FeSi (P213): calculated and measured properties

Lattice thermal conductivity at 300 K
- calculated, Boltzmann equation in PET-OMat, on a structure that the potential relaxed and DFT didn't, by the Boltzmann equation in a learned potential: 17.36 W/(m K)
- expt.: 10.1 W/(m K) (thermal conductivity, 293 K)
- expt.: 10.13 W/(m K) (thermal conductivity, 293 K)